a free-standing (-111) film of 6 cation layers cut from monoclinic (P21/c) Hf0.5Zr0.5O2, Hf and Zr in alternate planes, bare, doped with 1 La for Hf and 1 F for O per 44 Å² cell, dopants in the outermost cation layer by one-shot HSE06 on r²SCAN+rVV10 orbitals and geometries (remark: not checked against measurements) => solution energy of La taking up hexagonal La2O3 and HF and giving off monoclinic HfO2 and H2O -2.332 eV per La
outward N diffusion at ScSi(010) (Sc-terminated), axes c < a < b, 1.7 N atoms/nm², from its most stable site 2.15 to 4.3 Å deep to that up to 2.15 Å deep by r²SCAN+rVV10 + harmonic transition-state theory on rescaled rev-vdW-DF2 geometries and vibrations (remark: not checked against measurements; run without spin, though it may be magnetic) => log₁₀ rate constant (s⁻¹) at 200 °C 1.6, log₁₀ rate constant (s⁻¹) at 300 °C 3.6, log₁₀ rate constant (s⁻¹) at 400 °C 5.0
Nb2O5 glass, one N2 molecule, at one cell's bottleneck, in a ring of 7 Nb and 7 O atoms, centred 2 Å from the nearest atom of the undisturbed glass, closest contact N to O 2.38 Å by r²SCAN+rVV10 (remark: not checked against measurements; a learned potential made the glass; bonds of the glass change; a lower path may be missing; the energy may include a settling of the glass) => energy barrier for diffusion along the easiest path through the glass (highest point minus lowest-energy site) 2.74 eV
initially bare CoSi2(111), ending in a Si-Co-Si trilayer, after adsorbing 24.6 O per nm², 1.10 nm² cell by r²SCAN+rVV10 (remark: a rebuilt layer, which a real surface needn't reach; the slab may be too thin) => initial mean Bader charge of surface Si later bonded to 1 added O 0.59 e, final-state mean Bader charge of surface silicon bonded to 1 added O 1.08 e, mean Si–Co back-bond length before modification, for back bonds that stay intact, surface Si bonded to 1 of the added O 2.304 Å, mean bond distance from surface Si carrying 1 added O to its back-bonded Co neighbours, intact bonds, after modification 2.341 Å
4-atom Mg cluster on the bare GaAs(110) surface, without surface reaction by r²SCAN+rVV10 (remark: this method missed its lab check; a larger cell may hold a lower, longer shape; the heaped form may be barely stable, or a saddle; the flat form isn't level) => heaped or upright minus flat-lying energy difference 1.58 eV
gas-phase dissociative ionization e⁻ + SiF(NMe2)2 → SiF(NMe2) + NMe2⁺ (rearranged) + 2 e⁻ by CCSD(T)//ωB97X-D3(BJ) (remark: not checked against measurements) => thermochemical threshold at 0 K 7.63 eV
amorphous indium gallium zinc oxide with an atomic ratio of In:Ga:Zn = 1:2:1, Zn atom (bonded to 4 O; 3.92 Å from the defect) at an O vacancy (charge 0; the missing O was bonded to 2 In and 1 Ga; nearest metals Zn at 1.5 Å, Ga at 1.8 Å, In at 2.2 Å, In at 2.4 Å and In at 3.7 Å) by r2SCAN meta-GGA (remark: not checked against measurements; a learned potential made the glass; with the core hole its sign may differ) => Zn 1s BE shift (initial state only) vs. mean Zn BE of the defect-free film -0.12 eV, Zn 1s BE shift (initial state only, same atom, defective minus pristine) 0.06 eV
clean Mo(110), Si atom (bonded to 4 Mo of the surface) of reacted SiI4 (split into Si (on Mo) and 4 × I (on Mo)), at a coverage of 0.89/nm² by PBEsol ΔSCF on r²SCAN+rVV10 geometries (remark: its lab check passed, but had no case like this; other products may be lower) => BE(Si 2p3/2) relative to the Fermi edge with single-line experimental calibration 98.47 eV
polar orthorhombic HfO2 (space group Pca21, orthorhombic), lanthanum replacing hafnium (La_Hf), charge 0, spin 1/2, about C1 symmetry, nucleus: Hf with 7 O at 2.03 to 2.27 Å, 4.01 Å from the atom with the most spin by HSE06 hybrid DFT (remark: a lower, rearranged state exists; the electron may be partly the host's own; the isotropic part lacks core polarization) => ¹⁷⁷Hf isotropic hyperfine parameter a_iso 13.1 MHz, ¹⁷⁷Hf anisotropic hyperfine parameter b (A∥ = a + 2b) 4.97 MHz
bilayer of GaSe-type GaInS2 (S-In-Ga-S from the bottom) on HfSe2 in AbC BaaB stacking, atomic planes listed from the bottom, A/B/C for anions, layers strained to share one in-plane unit cell by rev-vdW-DF2 with spin-orbit coupling (remark: not checked against measurements) => Γ-point valence band edge referenced to the upper vacuum level -5.229 eV, layer-projected weight of the valence band maximum (VBM) on layer 1 from the bottom 100 %, layer-projected weight of the valence band maximum (VBM) on layer 2 from the bottom 0.00 %, E_CBM at M w.r.t. the vacuum above the top surface -4.937 eV, wavefunction weight on layer 1 from the bottom at the conduction band edge E_c 99 %, wavefunction weight on layer 2 from the bottom at the conduction band edge E_c 1 %
amorphous In-Ga oxide (In:Ga = 1:2), O atom (neighbours Ga at 1.85 Å (which has 4 O), Ga at 1.86 Å (5 O), In at 2.20 Å (4 O); 3.64 Å from the defect) at an O vacancy holding one H (charge 0; as H on metal; the missing O was bonded to 1 In and 3 Ga; nearest metals Ga at 1.4 Å, Ga at 2.2 Å, In at 2.3 Å, Ga at 2.7 Å and Ga at 3.3 Å) by HSE06 on r²SCAN geometries (remark: not checked against measurements; a learned potential made the glass; it may ionize in a larger cell; this form is never the stable one in HSE06) => ¹⁷O isotropic hyperfine coupling constant -78.1 MHz, ¹⁷O hyperfine principal value (smallest in magnitude) -71.2 MHz, intermediate-magnitude ¹⁷O A-tensor principal component -71.5 MHz, principal ¹⁷O HFCC (largest in magnitude) -91.7 MHz
O vacancy with added 2 H near the interface of La-doped HfO2/SiO2 on Si(001), d = 0.2 Å into a-HfO2 from the first SiO2/HfO2 interface (interface 2) by TASK (remark: one site in one model; one charge is only metastable; the same calculation in HSE06 missed its lab check) => +2/+1 CTL with respect to the VBM of Si 2.02 eV, +1/0 CTL with respect to the VBM of Si -1.01 eV